Simulation summary

At the r²SCAN+D3(BJ) level, Y₄O₂I₃Br (Cm, #8) shows a ρ_calc of 4.977 g/cc, an avg. NN distance r_NN of 2.553 angstrom, a unit-cell parameter a of 21.09 angstrom, a unit cell dimension b of 3.972 angstrom, a unit-cell edge length c of 6.804 angstrom and a β angle of the conventional unit cell of 96.62 deg.